Computed values

formula & symmetry & case & functional & remark & result \\
\hline
monoclinic As2 O1 S2 & C2 & - & r2SCAN+D3(BJ) & doubtful: it relaxed to a cell whose proportions differ from the given one's by over 8% & average volume per atom 25.0 Å³/atom \\
monoclinic C2 Hf1 Nb2 & C2/m & Zr$_{Hf}$, 1 in 7 & LDA & - & density of states within about 0.4 eV of the Fermi energy 0.342 states/eV per atom \\
triclinic Ag9 Sr1 Zn3 & P$\bar{1}$ & Sr$_{i}^{0}$, 26-atom cell & HSE06 & - & density of states within about 0.4 eV of the Fermi energy 0.282 states/eV per atom \\
perovskite LuGaO$_3$ (100) surface & - & 5.5 Å film & HSE06 & - & computed band gap 3.98 eV \\